We ran PW91 on tetragonal AuCuAl₄ (I422) (+1% strain applied along the [001] axis) and found that its DOS within ~0.2 eV of E_F is 0.342 states/eV per atom.
When hexagonal Li₃Bi (P6₃/mmc) is calculated with RPBE+D3, the calculated lowest direct bandgap is 1.063 eV.